DFT results

We ran r2SCAN on the Ti-Rh-Pd compound Ti5Rh4Pd in No. 47 and found that its nearest neighbours (Ti–Rh) is 2.61 Å and its nearest neighbours (Ti–Pd) is 2.75 Å.